Computed values

hafnium gallium antimonide (Hf2GaSb3) [P-4m2], (100) face, outermost layer a half layer of HfSb2, subsurface HfGaSb by r2SCAN → surface energy per unit area 1.20 J m⁻²